formula; symmetry; system; theory; remark; result
cryolite-type Na₃AlH₆; -; 300 K; DFT-r2SCAN; -; "lattice contribution to the thermal conductivity along a within one grain of size 100 nm 1.8 W/mK; lattice thermal conductivity along the b axis within a single 100 nm grain 1.9 W/mK; lattice thermal conductivity κL of an individual 100 nm crystallite along the c axis 2.0 W/mK"
antifluorite K₂Se; No. 225; 300 K; r²SCAN+rVV10; -; "cubic-to-harmonic force ratio in percent at classical thermal displacements 28; four-phonon percentage of the total scattering rate of heat-carrying phonons 16; off-diagonal contribution to lattice thermal conductivity in percent 2"
Ca₂Ag₃RuO₆; No. 12; -; DFT-HSE06; -; "electronic contribution to the dielectric constant 5.41; optical refractive index 2.33; optical birefringence 0.174; R (below Eg) 0.159; αe 25.4 Å³ per formula unit"
PSe; No. 12; 300 K; r²SCAN+rVV10; -; "frequency below which phonons contribute 50% of κL 67 cm^-1; frequency below which phonons contribute 90% of κL 149 cm^-1"
La₃AgSiS₇; No. 173; 300 K; DFT-r2SCAN; -; "frequency below which phonons contribute 50% of κL 44 cm^-1; frequency below which phonons contribute 90% of κL 94 cm^-1"
La₂Cu₂O₂SeS; No. 99; -; DFT-r2SCAN; -; effective longitudinal optical phonon frequency 38 meV
HgZnTe₂; No. 26; -; r²SCAN+rVV10 and r²SCAN; signs depend on the cell's orientation; "piezoelectric constant d15 -4.6 pC/N; piezoelectric constant d24 -3.5 pC/N; piezoelectric constant d31 -1.9 pC/N; piezoelectric constant d32 -0.9 pC/N; piezoelectric constant d33 1.3 pC/N"
Pb₃SnTe₄; No. 123; -; r²SCAN+SOC; The undoped crystal's own electrons and holes change the coefficient by 10 μV/K or more up to 10¹⁹ per cm³ at 300 K, up to 10¹⁹ at 600 K and up to 10²⁰ at 900 K, and the second set's often at heavier doping and lower temperature too. Those values, of which some even have their sign reversed, hang on the gap, and on giving electrons and holes the same relaxation time. r2SCAN usually makes a gap too narrow. HSE06 gives these bands a gap of 0.06 eV; "intrinsic a-axis thermopower at 300 K -27 μV/K; intrinsic a-axis thermopower at 600 K -18 μV/K; intrinsic a-axis thermopower at 900 K -13 μV/K; c-axis Seebeck coefficient αc (undoped, T = 300 K) 1 μV/K; c-axis Seebeck coefficient αc (undoped, T = 600 K) -2 μV/K; c-axis Seebeck coefficient αc (undoped, T = 900 K) -7 μV/K"
SrAl₂Ge₂O₈; No. 147; -; DFT-r2SCAN; -; "hull distance 12 meV atom⁻¹; E_coh per atom 5.70 eV per atom; density 3.63 g/cm^3"
α-BeSO₄; -; -; DFT-r2SCAN; signs depend on the cell's orientation; "electro-optic coefficient r63 -0.56 pm/V; electro-optic coefficient r41 -0.51 pm/V; electro-optic coefficient r13 -0.34 pm/V; electro-optic coefficient r51 -0.24 pm/V"
colquiriite-type LiCaGaF₆; -; 300 K; DFT-r2SCAN; -; "frequency below which phonons contribute 50% of κL in 100 nm grains 69 cm^-1; frequency below which phonons contribute 90% of κL in 100 nm grains 194 cm^-1"
GaTaO₄; No. 12; free holes; HSE06+SOC; -; "maximum S²σ/τ at 300 K 19 ×10¹⁰ W/(m K² s); maximum S²σ/τ at 600 K 32 ×10¹⁰ W/(m K² s); maximum S²σ/τ at 900 K 39 ×10¹⁰ W/(m K² s)"
CuAuSe2S2; P21/m; -; DFT-r2SCAN; -; static relative permittivity 16.2
NiMn₂O₆; No. 162; 300 K; r²SCAN+U; -; "phonon thermal conductivity 14 W/mK; phonon thermal conductivity of the isotopically pure crystal 15 W/mK; lattice thermal conductivity at a grain size of 100 nm 9.5 W/mK; lattice heat diffusivity 4.5 mm²/s; constant-volume heat capacity 3.24 MJ/(m³ K); anharmonic phonon line width in % of frequency (heat-capacity-weighted average) 1.1"
CsK₂Ho(PO₄)₂; No. 164; -; DFT-r2SCAN; -; "highest lattice vibrational frequency 1170 cm^-1; highest long-wavelength LO phonon frequency ωLO 1170 cm^-1; DOS-weighted average phonon frequency ωav 392 cm^-1; Debye temp. (from avg. phonon frequency) 752 K; largest phonon band gap 373 cm^-1; zero-point vibrational energy 72.9 meV atom⁻¹"
AgZnCo₂F₈; No. 65; -; r²SCAN+U; has imaginary modes; "softest phonon mode frequency (negative if unstable) -33 cm^-1; highest lattice vibrational frequency 511 cm^-1"